Simulation summary

r²SCAN+rVV10 predicts that USr3S6 [No. 167] has an rms displacement of Sr along c at 298 K of 0.113 Å, an rms vibrational amplitude of strontium in a direction perpendicular to c at 298 K of 0.108 Å, an rms displacement of U along c at 298 K of 0.089 Å, an rms vibrational amplitude of uranium in a direction perpendicular to c at 298 K of 0.078 Å, an rms displacement of S along c at 298 K of 0.113 Å and an rms vibrational amplitude of sulfur in a direction perpendicular to c at 298 K of 0.113 Å.

r²SCAN+U gives Ni3PtO8B2 [No. 12] an rms displacement of B along the a axis at 298 K of 0.065 Å, a u_rms(B) along b at 298 K of 0.071 Å, an rms displacement of B along c at 298 K of 0.060 Å, an rms displacement of O along the a axis at 298 K of 0.068 Å, a u_rms(O) along b at 298 K of 0.078 Å and an rms displacement of O along c at 298 K of 0.064 Å.

r²SCAN+rVV10 gives ZrRb2As2S6 [No. 147] an rms displacement of S along c at 298 K of 0.140 Å and an rms vibrational amplitude of sulfur in a direction perpendicular to c at 298 K of 0.142 Å.

DFT-r2SCAN gives Ca2BN2H [No. 62] an rms displacement of Ca along the a axis at 298 K of 0.090 Å, a u_rms(Ca) along b at 298 K of 0.090 Å, an rms displacement of Ca along c at 298 K of 0.099 Å, an rms displacement of B along the a axis at 298 K of 0.089 Å, a u_rms(B) along b at 298 K of 0.087 Å and an rms displacement of B along c at 298 K of 0.088 Å.

r²SCAN+rVV10 gives Sb4Se3S3 [P21/m] an rms displacement of S along the a axis at 298 K of 0.124 Å, a u_rms(S) along b at 298 K of 0.114 Å and an rms displacement of S along c at 298 K of 0.129 Å.

DFT-r2SCAN predicts that AgSb5O13 [Cmcm] has an rms displacement of Ag along the a axis at 298 K of 0.229 Å, a u_rms(Ag) along b at 298 K of 0.143 Å, an rms displacement of Ag along c at 298 K of 0.109 Å, an rms displacement of Sb along the a axis at 298 K of 0.057 Å, a u_rms(Sb) along b at 298 K of 0.057 Å and an rms displacement of Sb along c at 298 K of 0.059 Å.

DFT-r2SCAN gives HfZrTiPd4As4 [Pm] an rms displacement of Ti along the a axis at 298 K of 0.072 Å, a u_rms(Ti) along b at 298 K of 0.080 Å, an rms displacement of Ti along c at 298 K of 0.077 Å, an rms displacement of Pd along the a axis at 298 K of 0.088 Å, a u_rms(Pd) along b at 298 K of 0.083 Å and an rms displacement of Pd along c at 298 K of 0.081 Å.

r²SCAN+rVV10 predicts that BaRuCl6 [C2/c] has an rms displacement of Ba along the a axis at 298 K of 0.138 Å, a u_rms(Ba) along b at 298 K of 0.138 Å, an rms displacement of Ba along c at 298 K of 0.126 Å, an rms displacement of Ru along the a axis at 298 K of 0.127 Å, a u_rms(Ru) along b at 298 K of 0.130 Å and an rms displacement of Ru along c at 298 K of 0.121 Å.

DFT-r2SCAN predicts that α-V2Mg2O7 has an rms displacement of O along the a axis at 298 K of 0.089 Å, a u_rms(O) along b at 298 K of 0.084 Å and an rms displacement of O along c at 298 K of 0.086 Å.

DFT-r2SCAN gives EuSbO4 [No. 14] an rms displacement of Eu along the a axis at 298 K of 0.077 Å, a u_rms(Eu) along b at 298 K of 0.062 Å, an rms displacement of Eu along c at 298 K of 0.060 Å, an rms displacement of Sb along the a axis at 298 K of 0.056 Å, a u_rms(Sb) along b at 298 K of 0.054 Å and an rms displacement of Sb along c at 298 K of 0.052 Å.

r²SCAN+rVV10 gives Fe2Ba4S4I5 [No. 87] an rms displacement of Ba along c at 298 K of 0.120 Å, an rms vibrational amplitude of barium in a direction perpendicular to c at 298 K of 0.121 Å, an rms displacement of Fe along c at 298 K of 0.082 Å, an rms vibrational amplitude of iron in a direction perpendicular to c at 298 K of 0.108 Å, an rms displacement of S along c at 298 K of 0.101 Å and an rms vibrational amplitude of sulfur in a direction perpendicular to c at 298 K of 0.113 Å.

DFT-r2SCAN gives CrAgTeO6 [No. 9] an rms displacement of Te along the a axis at 298 K of 0.064 Å, a u_rms(Te) along b at 298 K of 0.061 Å, an rms displacement of Te along c at 298 K of 0.076 Å, an rms displacement of O along the a axis at 298 K of 0.085 Å, a u_rms(O) along b at 298 K of 0.084 Å and an rms displacement of O along c at 298 K of 0.090 Å.